We ran HISS on the (100) surface of Ba2CoB2O6 in C2/m (12.5 Å film) (remark: not the ground state) and found that its maximum atom-resolved spin moment is 2.742 μB.
We ran r2SCAN+D3(BJ) on the neutral vanadium vacancy (8-fold site) in trivanadium heptaoxide (V3O7) in Pmmn (supercell of 40 atoms) (remark: doubtful) and found that its maximum atom-resolved spin moment is 0.804 μB.